First-principles data

Formula; Symmetry; Case; Method; Remark; Result
a free-standing (100) film of 8 cation layers cut from tetragonal (P42/nmc) HfO2; -; indexed on a 3.6 × 3.6 × 5.2 Å cell, with 1 H2O taken up on each face per 37 Å² cell; PBEsol on r²SCAN+rVV10 geometries; "the same calculation in r2SCAN+rVV10 missed its lab check; it may have no barrier to the lower form; rough, as the bare film leaves this phase; only metastable"; energy change from the bare film (per H2O taken up, negative if favorable) -1.303 eV
N on O's site in amorphous InGaZnO4 (cooled at 3 K/ps); -; at an O site originally bonded to In at 2.06 Å, In at 2.09 Å, In at 2.10 Å; HSE; "a learned potential made the glass; not checked against measurements, and a related check on crystals missed; a single hole may be bound too weakly; one site in one model"; effective correlation energy U 0.79 eV
H penetration TS at IrAl(110) (Al/Ir-terminated); -; H coverage 2.0 atoms/nm², between the most stable subsurface sites at depths of up to 2.15 Å and 2.15–4.3 Å; rev-vdW-DF2; -; "vibrational frequency of H in the fixed host (lower of two modes across the path) 1453 cm⁻¹; vibrational frequency of H in the fixed host (higher of two modes across the path) 1712 cm⁻¹"
MoO2Br2* on Zn-precovered Mo(110), 14.3 Zn nm⁻²; -; A = 1.12 nm²; rev-vdW-DF2; -; "shortest bond from adsorbate Mo to surface Zn 2.66 Å; shortest bond from adsorbate Br to surface Zn 2.53 Å; shortest bond from adsorbate O to surface Zn 2.00 Å; longest Mo-Br bond length within the adsorbate 2.74 Å; longest Mo-O bond length within the adsorbate 1.79 Å"
gaseous AlF2I; -; partial pressure 10 Pa in 100 Pa of N2; unimolecular rate theory on PBE0-D3(BJ); the same calculation in ωB97M-V missed its lab check on main-group rates; "log10 of an upper bound on the total one-step unimolecular decomposition rate in s⁻¹ (100 °C) -32.2; log10 of an upper bound on the total one-step unimolecular decomposition rate in s⁻¹ (200 °C) -22.8; log10 of an upper bound on the total one-step unimolecular decomposition rate in s⁻¹ (300 °C) -16.8; log10 of an upper bound on the total one-step unimolecular decomposition rate in s⁻¹ (400 °C) -12.6"
single ruthenium atom on the (0001) face of magnesium; -; -; RPBE; "the same calculation in r2SCAN+rVV10 missed its lab check on metal adatoms; the adatom is metastable, as it's lower once it enters or rearranges the surface; functionals disagree on its spin"; adsorption energy from the free atom (negative if bound) -3.094 eV
antipolar orthorhombic (Pbca) ZrO2 with Ga on 12.5% of the cation sites and F on 6.25% of the anion sites; -; stress-free, one quasi-random Zr28Ga4O60F4 cell; r²SCAN+rVV10; not checked against measurements; energy relative to the polar Pca21 phase 12.6 meV per formula unit
Si-I; -; interstitial Al atom (Al(i)), charge +2, spin 1/2, about Td symmetry, nucleus: Si with 4 Si at 2.35 to 2.36 Å, 8.18 Å from the atom with the most spin, mean of 12 alike; HSE; -; net spin on the atom (in its Voronoi cell) 0.003 electrons
alpha-Ga2O3; R-3c, No. 167; O-site As (As(O)), charge state -1; r²SCAN; -; "distance from As to Ga (the 2 nearest Ga) 2.20 Å; stretching force constant between As and Ga (the 2 nearest Ga) 16.5 eV/Å²; distance from As to Ga (the 3rd to 4th nearest Ga) 2.26 Å; stretching force constant between As and Ga (the 3rd to 4th nearest Ga) 13.1 eV/Å²"
N on O's site in amorphous In-Zn oxide (In:Zn = 1:5); -; at an O site originally bonded to Zn at 1.95 Å, Zn at 1.96 Å, Zn at 1.96 Å, Zn at 2.01 Å, Fermi level at the conduction band minimum, against ½N2 and ½O2; HSE06 (relaxed in HSE06); "a learned potential made the glass; not checked against measurements, and a related check on crystals missed; one site in one model"; "formation energy (charge +1) 5.24 eV; formation energy (charge 0) 4.81 eV; formation energy (charge -1) 3.99 eV"
CH3NH2 adsorbed on Cu(111); -; -; optB88-vdW//rev-vdW-DF2; the same calculation in rev-vdW-DF2 missed its lab check; "adsorption energy (negative if bound) -0.86 eV; formation energy (against CH4(g), NH3(g) and H2(g)) 0.17 eV"
gaseous Al(iBu)3; -; name: triisobutylaluminium (TIBA); ωB97M-V//ωB97X-D3(BJ); -; "C 2p share of the orbital emptied by vertical ionization 78 %; Al 3p share of the orbital emptied by vertical ionization 9 %; H 1s share of the orbital emptied by vertical ionization 7 %; C 2s share of the orbital emptied by vertical ionization 5 %; root-mean-square radius of the orbital emptied by vertical ionization 2.3 Å"